At the ωB97M-V/C-PCM//B3LYP-D4 level, Si–O bond cleavage in SiF₃-OB(OH)₃⁻ (borosilicate glass cluster model) by H₃PO₄ in aqueous solution (3 further explicit waters, etchant at 1 mol/L, associative path) (remark: this method missed its lab check) shows a G_rel of the 3rd intermediate (adduct, T = 25 °C, zero at isolated reactants) of -23.7 kJ mol⁻¹, a relative Gibbs energy of intermediate 4 (adduct, 25 °C, separated reactants taken as zero) of 7.7 kJ mol⁻¹, a G(TS5, Si–O cleavage) − G(separated reactants) at 25 °C of 1.0 kJ mol⁻¹ and a G(product complex) − G(separated reactants) at 25 °C of -8.6 kJ mol⁻¹. At the r2SCAN+rVV10 level, a Hf atom (in C12H30HfN3; bonded to 3 N and C, and to 2 O of the surface) of the adsorbed product of the step O-H* + Hf(NEt2)4 → O-Hf(NEt2)3* + HNEt2 on (1̄11)-oriented monoclinic HfO₂ after surface hydroxylation (2.3 × 10¹⁴ terminal and 2.3 × 10¹⁴ bridging OH groups/cm²) (coverage 0.76 per nm²) (remark: the product may have lower forms) shows a shortest Hf–N bond length of 2.06 Å, a largest bond length d(Hf–N) of 2.21 Å, an internuclear distance of the hafnium-carbon bond of 2.50 Å, a minimum adsorbate–substrate bond length d(Hf–O) of 1.93 Å, a distance from Hf to the farthest surface O atom bonded to it of 2.24 Å and a height h above the top non-H atom of the adsorbate-free slab of 0.9 Å. According to a collision-limit estimate on PBE0-D3(BJ), the gas-phase reaction BMeF2 → BF2 + Me (remark: not checked against measurements) has a log10 of the upper limit to the high-pressure-limit rate constant (s⁻¹) at 200 °C of -31.4, a log10 of the upper limit to the high-pressure-limit rate constant (s⁻¹) at 300 °C of -22.8 and a log10 of the upper limit to the high-pressure-limit rate constant (s⁻¹) at 400 °C of -16.7. According to HSE06 on r2SCAN geometries, an O atom (bonded to 1 In, 1 Ga and 1 Zn; 3.24 Å from the defect) at interstitial H (charge -1; as a hydroxyl; nearest metals Zn at 2.6 Å, In at 2.7 Å, In at 2.7 Å, Ga at 3.0 Å and Ga at 3.3 Å) in low-density a-InGaZnO₄ model with ρ = 5.24 g·cm⁻³ (remark: such values missed their lab check; a learned potential made the glass; metals trap two of the electrons, and in HSE06 such forms are almost never as stable as charge +1; includes a lasting rearrangement of the glass) has a ¹⁷O quadrupole coupling C_Q (eQV_zz/h) of 5.02 MHz. According to scalar-relativistic r2SCAN, an isolated system of one neutral ruthenium atom and one neutral tungsten atom (lowest electronic state found, positive if the W end is positive) has a dipole moment at a separation of 0.35 Å of 2.74 D, a dipole moment at a separation of 0.4 Å of -1.17 D, a dipole moment at a separation of 0.45 Å of -2.83 D, a dipole moment at a separation of 0.5 Å of 0.57 D, a dipole moment at a separation of 0.6 Å of -1.86 D and a dipole moment at a separation of 0.7 Å of 0.52 D. According to r2SCAN+rVV10 with HSE06 band edges, Si on Se's site in cristobalite-like GeSe2 (I-42d) (in the growth that favours it most, with chemical potentials relative to the elements of -0.67 eV for Si and -0.42 eV for Se) (remark: a lower state may be missing; not checked against measurements) has a formation energy E_f of the defect with charge -3 for a Fermi level at the top of the valence band of 8.13 eV and a formation energy E_f of the defect with charge -4 for a Fermi level at the top of the valence band of 10.59 eV. At the RPBE on rescaled PBEsol geometries level, an isolated 1.2 nm thick (110) slab of cubic CoAl (cobalt aluminide) (Pm3̄m) (6 atomic layers) (remark: not checked against measurements) shows an excess energy with respect to bulk at 0 K of 0.239 eV per atom and a surface excess energy based on nominal area at 0 K of 1.97 J/m^2. According to RPBE//rev-vdW-DF2, the reaction Ru(acac)(CO)2* → Ru(CO)2* + acac* on Ru/Si-terminated CsCl-type RuSi(110) (acac: acetylacetonate) (remark: this method puts whole depositions too far uphill) has a ΔE of reaction with adsorbates at infinite separation of 0.26 eV.